{"formula": "gaseous Fe(CO)3(thf)", "case": "name: tricarbonyl(tetrahydrofuran)iron", "xc": "ωB97M-V//ωB97X-D3(BJ)", "remark": "spin-contaminated", "Fe 3d share of the extra electron's orbital in the relaxed anion [%]": 58, "C 2p share of the extra electron's orbital in the relaxed anion [%]": 22, "O 2p share of the extra electron's orbital in the relaxed anion [%]": 11, "share of the extra electron's orbital in the relaxed anion that lies outside the free atoms' occupied shells [%]": 5, "root-mean-square radius of the extra electron's orbital in the relaxed anion [Å]": 1.6}